Calculated properties

Formula, Space group, Case, Functional, Remark, Result
m-HfO2, -, "indium dopant on a hafnium site (In_{Hf}), charge +1, spin 1, about C1 symmetry, nucleus: In with 7 O at 2.08 to 2.50 Å, part of the defect, 2.21 Å from the atom with the most spin", PBEsol on HSE06 geometries, "a lower, rearranged state exists", integrated spin magnetization in the atom's Voronoi volume 0.000 electrons
zinc-blende SiGe, -, "hydrogen–phosphorus complex (H_{i}–P_{Si}), an ordered alloy, charge +1, spin 1/2, about C3v symmetry, nucleus: Si with 4 Ge at 2.38 to 2.40 Å, 6.57 Å from the atom with the most spin, mean of 3 alike", DD-PBE0 on HSE06 geometries, this charge is never the stable one, integrated spin magnetization in the atom's Voronoi volume 0.009 electrons
4H-SiC, -, "vacancy–phosphorus complex (Vac_{Si}–P_{Si}), 4H polytype, charge 0, spin 3/2, on the hexagonal site of Si and the quasi-cubic site of Si, about Cs symmetry, nucleus: Si with 4 C at 1.84 to 1.90 Å, 3.71 Å from the atom with the most spin, mean of 2 alike", DD-PBE0 on HSE06 geometries, -, integrated spin magnetization in the atom's Voronoi volume 0.011 electrons
HfZrO4, Pc, "oxygen–hydrogen complex (O_{i}–H_{i}), polar orthorhombic phase, Hf and Zr in alternate (001) planes, charge 0, spin 1/2, about C1 symmetry, nucleus: Hf with 7 O at 2.02 to 2.25 Å, 2.08 Å from the atom with the most spin", r²SCAN on HSE06 geometries, this charge is never the stable one, integrated spin magnetization in the atom's Voronoi volume -0.013 electrons
sinoite (Si2N2O), -, "boron dopant on a silicon site (B_{Si}), charge +1, spin 1, about C1 symmetry, nucleus: Si with 1 O at 1.61 Å and 3 N at 1.69 to 1.80 Å, 4.28 Å from the atom with the most spin", PBEsol on HSE06 geometries, -, integrated spin magnetization in the atom's Voronoi volume 0.000 electrons
α-quartz SiO2, P3221, "tin–nitrogen complex (Sn_{Si}–N_{O}), charge 0, spin 1/2, about C1 symmetry, nucleus: Sn with 3 O at 1.91 to 1.92 Å and 1 N at 1.99 Å, part of the defect, 1.99 Å from the atom with the most spin", r²SCAN on HSE06 geometries, -, integrated spin magnetization in the atom's Voronoi volume -0.002 electrons
c-Si, -, "substitutional tungsten atom (W_{Si}), charge 0, spin 1, about Td symmetry, nucleus: Si with 4 Si at 2.36 Å, 4.53 Å from the atom with the most spin, mean of 12 alike", DD-PBE0 on HSE06 geometries, -, integrated spin magnetization in the atom's Voronoi volume 0.003 electrons
InGaZnO4, P2/m, "Sb on Ga's site, Ga and Zn ordered in rows, charge +1, spin 1/2, about Cs symmetry, nucleus: Ga with 5 O at 1.85 to 2.24 Å, 3.43 Å from the atom with the most spin, mean of 2 alike", PBEsol on HSE06 geometries, this charge is never the stable one, integrated spin magnetization in the atom's Voronoi volume 0.014 electrons
hafnon (HfSiO4), -, "hafnium vacancy defect (Vac_{Hf}), charge -1, spin 1/2, about C1 symmetry, nucleus: Si with 4 O at 1.61 to 1.69 Å, 1.69 Å from the atom with the most spin", r²SCAN on HSE06 geometries, this charge is never the stable one, integrated spin magnetization in the atom's Voronoi volume -0.008 electrons
β-Si3N4, P63/m, "B on Si's site next to interstitial H, charge -1, spin 1/2, about C1 symmetry, nucleus: Si with 4 N at 1.73 to 1.76 Å, 2.63 Å from the atom with the most spin", hybrid DFT (HSE06), this charge is never the stable one, integrated spin magnetization in the atom's Voronoi volume -0.001 electrons; net p-electron spin within the atom's projector augmented-wave sphere -0.001 electrons; d-orbital spin population in the atom's PAW sphere -0.001 electrons
wurtzite GaN, P63mc, "Fe on Ga's site next to a vacancy of N, charge +2, spin 2, about Cs symmetry, nucleus: Ga with 4 N at 1.92 to 1.95 Å, 3.24 Å from the atom with the most spin", r²SCAN on HSE06 geometries, -, integrated spin magnetization in the atom's Voronoi volume 0.011 electrons